According to r²SCAN, PdPtB (P2_12_12_1, no. 19) has a cell volume per atom of 12.9 Å³/atom.

According to HSE06+D3, PbCd7Cl12F6 (P312) has a cell volume per atom of 21.9 Å³/atom.

According to r²SCAN, CsScF4 (P-62m, no. 189) has a cell volume per atom of 19.1 Å³/atom.

At the r²SCAN level, PbZr3O8 (I-42m, no. 121) shows a cell volume per atom of 11.7 Å³/atom.